Simulation summary

1. In5 Ir1 Sm3 (space group P-62m): r2SCAN ΔEf -0.70 eV atom⁻¹
2. Nd1 O8 Si1 Ta1 Th1 (space group C2): r2SCAN ΔEf -3.52 eV atom⁻¹
3. Cs2RbCuWSeS4 (space group P21/m): r2SCAN+rVV10 ΔEf -1.05 eV atom⁻¹
4. Ti3Si2 (space group P63mc): r2SCAN ΔEf -0.78 eV atom⁻¹
5. As1 Ba8 Bi3 Se2 (space group C2): HSEsol ΔEf -1.50 eV atom⁻¹
6. La3 P1 Ru2 Zn2 (space group I4/mmm): PBEsol ΔEf -0.47 eV atom⁻¹
7. Ge1 In1 O10 Ti1 Tl3 (space group Pm): HSE06 ΔEf -1.44 eV atom⁻¹
8. In3 N2 Y7 (space group Cmmm): r2SCAN ΔEf -1.05 eV atom⁻¹
9. ordered MgTe0.5S0.5 (space group P-4m2): HSE06 ΔEf -1.25 eV atom⁻¹
10. Al1 Ba2 F6 H1 (space group Pnma): r2SCAN+rVV10 ΔEf -3.55 eV atom⁻¹
11. Ho1 O2 Tl1 (space group R-3m): r2SCAN ΔEf -2.61 eV atom⁻¹
12. Al1 Nb1 O4 (space group I4_1md): r2SCAN ΔEf -3.03 eV atom⁻¹